First-principles data

According to PBE+D3(BJ), SeS2 (C2) has a highest zone-centre vibration of the computed cell of 417.4 cm⁻¹ and an energy of mixing from Se and S in the P3121 structure of 27.36 meV/atom.
At the DFT-PBEsol level, In3GaPSb3 (Pmm2) shows a highest zone-centre vibration of the computed cell of 301.7 cm⁻¹.
At the PET-OMat-S (machine-learned potential) level, Pb2SnSTe2 (Cm) shows a highest zone-centre vibration of the computed cell of 181.0 cm⁻¹.
According to MACE-MPA-0 (machine-learned potential), a sheet of B4PN3 has a highest zone-centre vibration of the computed cell of 896.9 cm⁻¹.
At the PET-MAD-S 1.6 (machine-learned potential) level, Ga4Sb3P (P-43m) shows a highest zone-centre vibration of the computed cell of 301.1 cm⁻¹ and an energy of mixing from GaSb and GaP in the F-43m structure of 51.67 meV/atom.
According to MACE-MPA-0 (machine-learned potential), wurtzite boron phosphide has a highest zone-centre vibration of the computed cell of 509.5 cm⁻¹.
According to DFT (LDA), MgCdS2 (P4/mmm) has a highest zone-centre vibration of the computed cell of 288.1 cm⁻¹ and an energy of mixing from CdS and MgS in the Fm-3m structure of 18.61 meV/atom.
According to PET-MAD-S 1.6+D3(BJ) (machine-learned potential), HfGeSi4N8 (Pm) has a highest zone-centre vibration of the computed cell of 1093 cm⁻¹.
According to MACE-MPA-0+D3(BJ) (machine-learned potential), Sr2HfZrO6 (I4/m) has a highest zone-centre vibration of the computed cell of 793.3 cm⁻¹.
At the DFT-PBEsol level, Pb2TeSe (P4/mmm) shows a highest zone-centre vibration of the computed cell of 101.1 cm⁻¹.
According to SevenNet-0 (machine-learned potential), YAl4N5 (I4/m) has a highest zone-centre vibration of the computed cell of 756.0 cm⁻¹.
According to PET-OMat-S (machine-learned potential), In2Ga2As3P (Fmm2) has a highest zone-centre vibration of the computed cell of 306.2 cm⁻¹ and an energy of mixing from InGaAs2 and InGaP2 in the P-4m2 structure of 3.836 meV/atom.
According to DFT-r2SCAN, diamond cubic silicon has a highest zone-centre vibration of the computed cell of 518.6 cm⁻¹.
At the SevenNet-0 (machine-learned potential) level, AlSiGeTaO8 (I-4m2) shows a highest zone-centre vibration of the computed cell of 1011 cm⁻¹.
At the SevenNet-l3i5 (machine-learned potential) level, SiGe3 (P-4m2) shows a highest zone-centre vibration of the computed cell of 338.6 cm⁻¹ and an energy of mixing from Si and Ge in the Fd-3m structure of 2.127 meV/atom.
At the MACE-MPA-0 (machine-learned potential) level, ScInGe2O7 (C2) shows a highest zone-centre vibration of the computed cell of 901.4 cm⁻¹.
According to DFT-PBE, HfSnO4 (P2/c) has a highest zone-centre vibration of the computed cell of 737.9 cm⁻¹.
At the DFT-PBE level, titanium dioxide (P3121) shows a highest zone-centre vibration of the computed cell of 953.6 cm⁻¹.
According to DFT-PBE, MgZn3O4 (Pm-3m) has a highest zone-centre vibration of the computed cell of 455.9 cm⁻¹ and an energy of mixing from MgO and ZnO in the Fm-3m structure of -4.057 meV/atom.
At the DFT-r2SCAN level, VFeBi (F-43m) shows a highest zone-centre vibration of the computed cell of 310.7 cm⁻¹.
At the DFT-PBE level, zincblende zinc sulfide (F-43m) shows a highest zone-centre vibration of the computed cell of 309.6 cm⁻¹.
At the SevenNet-l3i5 (machine-learned potential) level, RbNaO6 (I222) shows a highest zone-centre vibration of the computed cell of 1022 cm⁻¹ and an energy of mixing from NaO3 and RbO3 in the I4/mcm structure of 12.03 meV/atom.
At the LAK level, RbK2AuO (P4/mmm) shows a highest zone-centre vibration of the computed cell of 249.8 cm⁻¹.
According to PET-OMat-S (machine-learned potential), NbW2O8 (Amm2) has a highest zone-centre vibration of the computed cell of 867.7 cm⁻¹.
At the DFT-PBEsol level, Ba4CdSnAs4 (Cm) shows a highest zone-centre vibration of the computed cell of 191.0 cm⁻¹.
At the DFT-PBEsol level, AlSb (F-43m) shows a highest zone-centre vibration of the computed cell of 336.0 cm⁻¹.
At the EAM (force field) level, W5Au3 (Im-3m) shows a highest zone-centre vibration of the computed cell of 190.5 cm⁻¹.
According to DFT-r2SCAN, KAlTe2 (I4/mcm) has a highest zone-centre vibration of the computed cell of 343.4 cm⁻¹.
At the r2SCAN+D3(BJ) level, zircon-type thorium germanate shows a highest zone-centre vibration of the computed cell of 833.6 cm⁻¹.
At the DFT-PBEsol level, Hf2ZrTiO8 (P-42m) shows a highest zone-centre vibration of the computed cell of 730.2 cm⁻¹.
At the DFT-PBE level, ZrHf2SiO8 (Pmmm) shows a highest zone-centre vibration of the computed cell of 854.8 cm⁻¹.
According to SevenNet-l3i5+D3(BJ) (machine-learned potential), Y3Ga4AlN8 (C222) has a highest zone-centre vibration of the computed cell of 716.4 cm⁻¹.